Computed values

Formula & Space group & System & Theory & Remark & Result \\
\hline
SbTeTh & P4/nmm & - & TPSS & - & D(E) averaged from about 0.2 eV below to about 0.2 eV above EF 0.479 states/eV per atom \\
HfSi4Ti3 & Pm & biaxial ε∥ = -1.2%, (001) plane & GGA-PBE & - & D(E) averaged from about 0.2 eV below to about 0.2 eV above EF 0.303 states/eV per atom; strain energy per atom 4.118 meV per atom; mean in-plane stress σ∥ (positive = tensile) -3.419 GPa \\
GaAlSb2 & C2/m & -2% biaxial strain in the (001) plane & r²SCAN & - & maximum distance from Sb to its first-shell neighbors 3.375 Å; out-of-plane strain normal to (001) 2.249 % \\
GeS & - & freestanding sheet, uniaxial strain of -0.75% parallel to the shortest primitive vector & revPBE+SOC & - & calculated band gap 1.78 eV \\
As2GaIn4Sb3 & Cm & - & PET-OMat-S+D3(BJ) (machine-learned potential) & - & K0 47 GPa \\
Co2MnNi2Pt3 & P4mm & - & GGA-PBEsol & doubtful & largest on-site spin moment 2.194 Bohr magnetons \\
Al2LaLuO6 & I-42m & biaxial ε∥ = +2.4%, (100) plane & PET-OMat-S (machine-learned potential) & - & strain energy per atom 14.57 meV per atom; mean in-plane stress σ∥ (positive = tensile) 8.837 GPa \\
GaO4V & Cmmm & under 5 GPa & GGA-PBEsol & - & conduction-band effective mass 0.74 m_0 \\
Hf2Ti2CN3 & R-3m & +1.5% uniaxial strain along [0001] & GGA-PBE & - & mean lateral strain ε_lat -0.339 % \\
AuC2N2Rb & R-3 & - & GGA-PBE & - & conduction-band effective mass 0.75 m_0 \\
CuHfSb3Ti & Pmm2 & - & PET-OMat-S (machine-learned potential) & - & lowest optical-branch frequency at the BZ center (negative for an imaginary mode) 65.06 cm-1 \\
CoPt2NiSi4 & Pm & - & rev-vdW-DF2 & - & calculated band gap 0.00 eV \\